Simulation summary

We ran PBEsol + harmonic transition-state theory on rescaled r2SCAN geometries and vibrations on S migration by the interstitial mechanism in Ta in P42/mnm (in the fastest direction, along [001], under 1 bar each of H2S and H2, as if the solution stayed dilute and no compound formed) (remark: not checked against measurements; beyond the dilute limit, so only a formal value) and found that its common logarithm of the permeability coefficient in atoms per metre per second at 100 °C is 12.1, its common logarithm of the permeability coefficient in atoms per metre per second at 400 °C is 15.2 and its common logarithm of the permeability coefficient in atoms per metre per second at 800 °C is 16.8.
We ran RPBE + harmonic transition-state theory on rescaled r2SCAN geometries and vibrations on interstitial F (Fᵢ) diffusion in tungsten nitride (WN) in Pm3̄m (F_N at rest (N ejected), p(HF) = p(H₂) = 1 bar, infinite dilution, compound formation suppressed) (remark: not checked against measurements; the lowest interstitial has a host atom off its site, which may take a high barrier to reach; in the undisturbed crystal it would dissolve less, bind to vacancies much more strongly and perhaps move faster; a lower path may have been missed; reaching this path from the most stable site may cost more) and found that its common logarithm of the permeability coefficient in atoms per metre per second at 400 °C is -31.2 and its common logarithm of the permeability coefficient in atoms per metre per second at 800 °C is -12.8.
When Br migration by the interstitial mechanism in Mo3Si in Pm-3n (under 1 bar of Br2, as if the solution stayed dilute and no compound formed) is calculated with r2SCAN+rVV10 + harmonic transition-state theory on rescaled r2SCAN geometries and vibrations (remark: not checked against measurements; the small cell strains the interstitial, raising its energy; the small cell strains the saddle, raising its energy), the common logarithm of the permeability coefficient in atoms per metre per second at 100 °C is -119.9, the common logarithm of the permeability coefficient in atoms per metre per second at 400 °C is -58.9 and the common logarithm of the permeability coefficient in atoms per metre per second at 800 °C is -30.6.
When interstitial F (Fᵢ) diffusion in titanium silicide (Ti₅Si₃) in P6₃/mcm (∥ [001] (fastest axis), P_HF = P_H₂ = 1 bar, dilute behavior assumed, formation of compound phases excluded) is calculated with PBEsol + harmonic transition-state theory on rescaled r2SCAN geometries and vibrations (remark: not checked against measurements; beyond the dilute limit, so only a formal value), the common logarithm of the permeability coefficient in atoms per metre per second at 100 °C is 8.7, the common logarithm of the permeability coefficient in atoms per metre per second at 400 °C is 12.4 and the common logarithm of the permeability coefficient in atoms per metre per second at 800 °C is 14.2.
We ran r2SCAN + harmonic transition-state theory on interstitial O (Oᵢ) diffusion in niobium silicide (NbSi₂) in P6₂22 (along the fastest axis, which lies in the (001) plane, O₂ pressure of 1 bar, dilute-solution approximation, ignoring compound phases) (remark: not checked against measurements; reaching this path from the most stable site may cost more; beyond the dilute limit, so only a formal value) and found that its common logarithm of the permeability coefficient in atoms per metre per second at 100 °C is 14.9 and its common logarithm of the permeability coefficient in atoms per metre per second at 400 °C is 15.9.
When interstitial F (Fᵢ) diffusion in ruthenium oxide (RuO₂) in P4₂/mnm (fastest diffusion direction [001], 1 bar F₂, dilute limit assumed, compound formation neglected) is calculated with r2SCAN + harmonic transition-state theory (remark: not checked against measurements; run without spin, though r2SCAN would give the crystal moments; one saddle of the network is mostly a move of host atoms, with an assumed prefactor; an unconverged hop may be higher; a lower path may have been missed), the common logarithm of the permeability coefficient in atoms per metre per second at 100 °C is -8.3, the common logarithm of the permeability coefficient in atoms per metre per second at 400 °C is 3.4 and the common logarithm of the permeability coefficient in atoms per metre per second at 800 °C is 8.8.
We ran r2SCAN+rVV10 + harmonic transition-state theory on rescaled r2SCAN geometries and vibrations on interstitial Br (Brᵢ) diffusion in Os-Al compound OsAl in Pm3̄m (Br₂ atmosphere at 1 bar, treated as a dilute solid solution with no compound precipitation) (remark: not checked against measurements; the small cell strains the interstitial, raising its energy; the small cell strains the saddle, raising its energy) and found that its common logarithm of the permeability coefficient in atoms per metre per second at 100 °C is -107.3, its common logarithm of the permeability coefficient in atoms per metre per second at 400 °C is -51.7 and its common logarithm of the permeability coefficient in atoms per metre per second at 800 °C is -25.9.
When interstitial P (Pᵢ) diffusion in titanium silicide (TiSi₂) in Fddd (stable configuration: substitutional P plus the Si it ejects, parallel to [100], the direction of highest diffusivity, shortest cell edge a, longest c, in 1 bar P2, treated as a dilute solid solution with no compound phases forming) is calculated with r2SCAN + harmonic transition-state theory (remark: not checked against measurements; the lowest interstitial has a host atom off its site, which may take a high barrier to reach; in the undisturbed crystal it would dissolve less, bind to vacancies more strongly and perhaps move faster; one saddle of the network is mostly a move of host atoms, with an assumed prefactor; an unconverged hop may be higher), the common logarithm of the permeability coefficient in atoms per metre per second at 100 °C is -3.5.